According to r²SCAN, a free-standing (111) nanofilm (thickness 1.76 nm) of Rh in Fm-3m (8 ML thick) (remark: this method missed its lab check on elements' work functions; the relaxation wasn't fully converged; magnetic here, unlike the bulk, perhaps spuriously) has a work function of 5.14 eV.
According to rev-vdW-DF2, SiH(ads) on Ru(0001) (1.02 nm² surface supercell) has a Φ at 14.7 adsorbates per nm² of 3.99 eV, an average QTAIM (Bader) charge per adsorbate at 14.7 nm⁻² of 0.45 e, a Φ at 15.7 adsorbates per nm² of 3.85 eV and an average QTAIM (Bader) charge per adsorbate at 15.7 nm⁻² of 0.45 e.
According to r2SCAN+rVV10, pseudomorphic silver on rhodium (110) (3 ML coverage) (remark: the slab's magnetism may be an artefact) has a work function Φ of 4.25 eV, a minimum interatomic distance between the first monolayer and substrate Rh of 2.79 Å, a Bader partial charge per atom in the first layer of 0.03 e, a size of the outermost atomic layer's Hirshfeld spin moment, per atom of 0.00 μ_B and an E_d − E_F of the surface layer of -4.36 eV.
At the r²SCAN level, a free-standing (110) nanofilm (thickness 0.63 nm) of Ru-Al compound RuAl in Pm-3m (slab of 3 atomic layers, ordered N adlayer (7.9 atoms/nm²) on the top surface) (remark: this method missed its lab check on elements' work functions) shows a WF (avg. of top and bottom faces) of 5.27 eV.
According to rev-vdW-DF2, the SiF* adlayer on Si-terminated ZrSi2(021) (cell axes c < a < b) (0.92 nm² surface supercell) has a Φ at 8.7 adsorbates per nm² of 6.24 eV, an average QTAIM (Bader) charge per adsorbate at 8.7 nm⁻² of -0.15 e, a Φ at 10.9 adsorbates per nm² of 6.57 eV, an average QTAIM (Bader) charge per adsorbate at 10.9 nm⁻² of -0.09 e, a Φ at 14.2 adsorbates per nm² of 6.75 eV and an average QTAIM (Bader) charge per adsorbate at 14.2 nm⁻² of -0.08 e.
According to rev-vdW-DF2, CO-covered Si-terminated TaSi2(10-12) (1.53 nm² surface supercell) has a Φ at 0.7 adsorbates per nm² of 4.99 eV, an average QTAIM (Bader) charge per adsorbate at 0.7 nm⁻² of -0.38 e, a Φ at 2.0 adsorbates per nm² of 5.19 eV, an average QTAIM (Bader) charge per adsorbate at 2.0 nm⁻² of -0.40 e, a Φ at 3.9 adsorbates per nm² of 5.38 eV and an average QTAIM (Bader) charge per adsorbate at 3.9 nm⁻² of -0.39 e.
At the r2SCAN+rVV10 level, pseudomorphic ruthenium on rhodium (110) (2 ML coverage) (remark: the slab's magnetism may be an artefact) shows a work function Φ of 4.51 eV, a minimum interatomic distance between the first monolayer and substrate Rh of 2.71 Å, a Bader partial charge per atom in the first layer of 0.09 e, a size of the outermost atomic layer's Hirshfeld spin moment, per atom of 0.01 μ_B and an E_d − E_F of the surface layer of -1.53 eV.
At the RPBE on rescaled r2SCAN geometries level, a free-standing (010) nanofilm (thickness 0.17 nm) of nickel silicide (NiSi) in Pnma (1 ML thick) (remark: this method missed its lab check on elements' work functions; as cut, the layer is separate chains rather than a bonded sheet; partly reconstructed from the ideal cut) shows a work function of 4.67 eV.
At the rev-vdW-DF2 level, an adlayer of IrCp on Al/Ir-terminated IrAl(110) (1.02 nm² cell) shows a Φ at 1.0 adsorbates per nm² of 4.33 eV, an average QTAIM (Bader) charge per adsorbate at 1.0 nm⁻² of -0.78 e, a Φ at 2.0 adsorbates per nm² of 3.75 eV, an average QTAIM (Bader) charge per adsorbate at 2.0 nm⁻² of -0.52 e, a Φ at 2.9 adsorbates per nm² of 3.71 eV and an average QTAIM (Bader) charge per adsorbate at 2.9 nm⁻² of -0.66 e.
According to r2SCAN+rVV10, pseudomorphic platinum on zirconium (0001) (1 atomic layer) (remark: the slab's magnetism may be an artefact) has a work function Φ of 4.41 eV, a minimum interatomic distance between the first monolayer and substrate Zr of 2.65 Å, a size of the outermost atomic layer's Hirshfeld spin moment, per atom of 0.00 μ_B and an E_d − E_F of the surface layer of -2.51 eV.
At the rev-vdW-DF2 level, an adlayer of atomic Cl on Si-terminated Mo5Si3(110) (1.01 nm² cell) shows a Φ at 5.0 adsorbates per nm² of 5.42 eV, an average QTAIM (Bader) charge per adsorbate at 5.0 nm⁻² of -0.59 e, a Φ at 6.0 adsorbates per nm² of 5.58 eV, an average QTAIM (Bader) charge per adsorbate at 6.0 nm⁻² of -0.61 e, a Φ at 7.0 adsorbates per nm² of 5.56 eV and an average QTAIM (Bader) charge per adsorbate at 7.0 nm⁻² of -0.61 e.
At the PBEsol on rescaled r2SCAN geometries level, a free-standing 1.19 nm diameter [100] nanowire of TiN in Fm-3m (50 atoms per repeat, as Ti25N25) (remark: this method missed its lab check on elements' work functions) shows a work function of 2.91 eV.
According to rev-vdW-DF2, MeCp-covered Ir(211) (1.82 nm² surface supercell) (remark: a forced packing, past saturation) has a Φ at 3.8 adsorbates per nm² of 3.85 eV, an average QTAIM (Bader) charge per adsorbate at 3.8 nm⁻² of -0.20 e, a Φ at 4.4 adsorbates per nm² of 4.12 eV and an average QTAIM (Bader) charge per adsorbate at 4.4 nm⁻² of -0.22 e.
At the rev-vdW-DF2 level, an adlayer of OH on Mo/N-terminated β-Mo2N(001) (1.08 nm² cell) shows a Φ at 16.7 adsorbates per nm² of 5.21 eV and an average QTAIM (Bader) charge per adsorbate at 16.7 nm⁻² of -0.53 e.
According to r²SCAN, an unsupported nanowire of diameter 0.6 nm with its axis along [111], made of Mo-Al compound Mo3Al in Pm-3n (Al4Mo12 per period, 16 atoms in total) (remark: this method missed its lab check on elements' work functions; magnetic here, unlike the bulk, perhaps spuriously) has a work function of 3.85 eV.
According to rev-vdW-DF2, layer of C adatoms on the Si-terminated (10-12) surface of NbSi2 (1.53 nm² surface supercell) (remark: the surface itself rearranges; at best metastable in rev-vdW-DF2) has a Φ at 5.9 adsorbates per nm² of 4.82 eV, an average QTAIM (Bader) charge per adsorbate at 5.9 nm⁻² of -2.03 e, a Φ at 8.5 adsorbates per nm² of 4.72 eV and an average QTAIM (Bader) charge per adsorbate at 8.5 nm⁻² of -2.08 e.
According to rev-vdW-DF2, C6H6-covered Si-terminated Mo3Si(110) (2.03 nm² surface supercell) has a Φ at 2.0 adsorbates per nm² of 4.21 eV, an average QTAIM (Bader) charge per adsorbate at 2.0 nm⁻² of -0.01 e, a Φ at 2.5 adsorbates per nm² of 4.14 eV, an average QTAIM (Bader) charge per adsorbate at 2.5 nm⁻² of -0.01 e, a Φ at 3.0 adsorbates per nm² of 4.12 eV and an average QTAIM (Bader) charge per adsorbate at 3.0 nm⁻² of -0.02 e.
At the rev-vdW-DF2//r2SCAN+rVV10 level, the clean (100) surface of cubic TaN after uptake of 15.6 Cl atoms/nm² (surface unit cell of 0.77 nm²) (remark: a rebuilt layer, which a real surface needn't reach; r2SCAN+rVV10's magnetism here may be an artefact; the slab may be too thin; the starting surface has a lower form) shows a work function Φ of 6.00 eV and a work function change upon surface modification of 2.49 eV.
According to r2SCAN+rVV10, an inhibitor layer of (dimethylamino)trimethylsilane (bound by SiMe3(NMe2) → SiC5H14N* + ½ H2) on bare (110) face of copper (lateral cell area 1.08 nm², 0.9 molecules per square nanometre) has a work function Φ of 3.49 eV.
At the r2SCAN+rVV10 level, pseudomorphic aluminum on molybdenum (100) (1 atomic layer) (remark: the slab's magnetism may be an artefact) shows a work function Φ of 3.50 eV, a minimum interatomic distance between the first monolayer and substrate Mo of 2.64 Å, a Bader partial charge per atom in the first layer of 0.75 e and a size of the outermost atomic layer's Hirshfeld spin moment, per atom of 0.00 μ_B.
At the r2SCAN+rVV10 level, one Sc atom on free-standing graphene with a divacancy whose 4 rim atoms are replaced by O (where it lands, in a periodic sheet of 70 atoms) shows a work function on the adatom side of the sheet of 3.64 eV.
At the rev-vdW-DF2//r2SCAN+rVV10 level, initially clean Al(111) after adsorption of 14.5 F atoms per nm² (surface unit cell of 0.83 nm²) (remark: a rebuilt layer, which a real surface needn't reach; r2SCAN+rVV10 missed its lab check on level shifts) shows a work function Φ of 5.54 eV and a work function change upon surface modification of 1.29 eV.
At the rev-vdW-DF2 level, Rh adatoms on the Si-terminated (011) surface of MnP-type RhSi (axes b < a < c) (1.58 nm² surface supercell) (remark: the surface itself rearranges) shows a Φ at 12.6 adsorbates per nm² of 4.91 eV, an average QTAIM (Bader) charge per adsorbate at 12.6 nm⁻² of -0.33 e, a Φ at 17.7 adsorbates per nm² of 5.07 eV, an average QTAIM (Bader) charge per adsorbate at 17.7 nm⁻² of -0.31 e, a Φ at 20.2 adsorbates per nm² of 5.11 eV and an average QTAIM (Bader) charge per adsorbate at 20.2 nm⁻² of -0.25 e.
According to GGA-PBEsol, an unsupported nanowire of diameter 0.93 nm with its axis along [110], made of Co-Al compound CoAl in Pm-3m (Al12Co12 per period, 24 atoms in total) (remark: this method missed its lab check on elements' work functions) has a work function of 4.31 eV.
At the rev-vdW-DF2//r2SCAN+rVV10 level, initially clean Ag(100) after adsorption of 9.0 Br atoms per nm² (surface unit cell of 1.33 nm²) (remark: a rebuilt layer, which a real surface needn't reach; r2SCAN+rVV10 missed its lab check on level shifts) shows a work function Φ of 6.09 eV and a work function change upon surface modification of 1.56 eV.
According to PBEsol on rescaled r2SCAN geometries, a free-standing 0.23 nm thick (110) film of MoSi2 in I4/mmm (1 atomic layer) (remark: this method missed its lab check on elements' work functions) has a work function of 4.77 eV.
At the r2SCAN+rVV10 level, pseudomorphic Pt on bare WC(0001), ending in W (1 monolayer) shows a work function Φ of 4.89 eV, a minimum interatomic distance between the first monolayer and substrate W of 2.67 Å, a Bader partial charge per atom in the first layer of -0.51 e, a size of the outermost atomic layer's Hirshfeld spin moment, per atom of 0.29 μ_B and an E_d − E_F of the surface layer of -2.97 eV.
At the rev-vdW-DF2 level, SiCl-covered Si-terminated CoSi2(111) (1.12 nm² surface supercell) shows a Φ at 9.9 adsorbates per nm² of 5.43 eV and an average QTAIM (Bader) charge per adsorbate at 9.9 nm⁻² of 0.06 e.
According to RPBE on rescaled r2SCAN geometries, a free-standing (110) nanofilm (thickness 0.57 nm) of Cu-Al compound CuAl2 in I4/mcm (5-layer slab, Al-terminated on both sides, outermost Al–Al interlayer spacing 1.35 Å before relaxation, ordered F adlayer on the top surface at 4.9 atoms/nm²) (remark: this method missed its lab check on elements' work functions) has a WF (avg. of top and bottom faces) of 4.32 eV.
At the rev-vdW-DF2 level, the C49-TiSi2(021) slab (bulk axes a < c < b) with a layer of Cl adatoms on its Si-terminated surface (1.36 nm² surface supercell) (remark: the surface itself rearranges; may be far too high, as forms that rebuild the surface were set aside) shows a Φ at 12.5 adsorbates per nm² of 5.36 eV and an average QTAIM (Bader) charge per adsorbate at 12.5 nm⁻² of -0.68 e.
According to RPBE//r2SCAN+rVV10, initially bare Pt(111), after adsorbing 5.0 H per nm² (0.80 nm² cell) (remark: r2SCAN+rVV10 missed its lab check on level shifts; r2SCAN+rVV10's magnetism here may be an artefact) has a work function Φ of 5.34 eV and a work function change upon surface modification of -0.16 eV.
According to r2SCAN+rVV10, pseudomorphic Ni on Ir(110) (2 monolayers) has a work function Φ of 4.22 eV, a minimum interatomic distance between the first monolayer and substrate Ir of 2.60 Å, a Bader partial charge per atom in the first layer of 0.12 e, a size of the outermost atomic layer's Hirshfeld spin moment, per atom of 0.91 μ_B and an E_d − E_F of the surface layer of -1.56 eV.